DFT results

Task: estimate the LAK on r²SCAN geometries result for a Ga atom (bonded to 5 O; to 4 O without the defect; 3.46 Å from the defect) at an O vacancy holding two H (charge 0; as two H on metals; the missing O was bonded to 1 In, 1 Ga and 1 Zn; nearest metals Ga at 1.7 Å, Zn at 2.1 Å, In at 2.3 Å, Ga at 3.3 Å and Ga at 3.7 Å) in amorphous phase of In-Ga-Zn-O with 1:4:1 cation stoichiometry (remark: such values missed their lab check; a learned potential made the glass).
Answer: quadrupole coupling C_Q of ⁷¹Ga -22.4 MHz

Task: estimate the HSE06 on r²SCAN geometries result for a Zn atom (bonded to 4 O; 2.97 Å from the defect) at an O vacancy (charge +2; the missing O was bonded to 1 In, 2 Ga and 1 Zn; nearest metals In at 2.0 Å, Ga at 2.3 Å, Zn at 2.4 Å, Ga at 2.4 Å and In at 2.7 Å) in amorphous phase of In-Ga-Zn-O with 1:3:2 cation stoichiometry (remark: such values missed their lab check; a learned potential made the glass; includes a lasting rearrangement of the glass; the sign means little, as η is near 1).
Answer: quadrupole coupling C_Q of ⁶⁷Zn 16.0 MHz

Q: What does r²SCAN ΔSCF on r²SCAN+rVV10 geometries give for a surface Al atom (bonded to 5 O; 3.0 Å below the adsorbate-free surface's top heavy atom) beside reacted ZnEt2 (split into C2H5Zn (on O) and C2H5 (on Al)) on bare amorphous Al2O3 (coverage 0.90 per nm²) (remark: its lab check passed, but had no case like this; one small patch, and a learned potential made the glass; other products may be lower)?
A: The core-level Al 2p3/2 binding-energy shift (relative to the substrate's own line) is 0.01 eV, the initial-state part of the Al 2p3/2 shift (relative to the substrate's own line) is 0.01 eV and the final-state (screening) part of the Al 2p3/2 shift (relative to the substrate's own line) is 0.00 eV.

Q: What does r²SCAN+rVV10//rev-vdW-DF2 give for the reaction Cu(hfac)(cod)* → Cu(cyclo[CH2CH2CHCHCH2CHCHCH])(hfac)* + H* on Al-terminated θ-CuAl2(001) precovered with 21.9 Cu per nm² (1.83 nm² cell, cod: 1,5-cyclooctadiene, hfac: hexafluoroacetylacetonate) (remark: the same calculation in rev-vdW-DF2 missed its lab check on clean surfaces' barriers; the barrier may be far too high, as the path may not begin at the reactant's lowest pose; counts from the reactant's rearranged layer; the top may be too high, as its layer is in a higher form than the reactant's; the layer is metastable)?
A: The energy of the transition state relative to the gas-phase reactant is -1.93 eV.